Computed values

With r²SCAN on HSE06 geometries, we obtain for Ge on Si's site next to a vacancy of C in 4H-SiC (P63mc) (4H polytype, charge +1, spin 1/2, on the hexagonal site of Si and the quasi-cubic site of C, about Cs symmetry, nucleus: C with 3 Si at 1.87 to 1.88 Å and 1 Ge at 1.95 Å, 3.75 Å from the atom with the most spin, mean of 2 alike) (remark: in a test radical the isotropic part was over 25% off the all-electron value) an isotropic ¹³C hyperfine coupling a of 26.9 MHz and an axial ¹³C hyperfine coupling b (A∥ = a + 2b) of 4.24 MHz.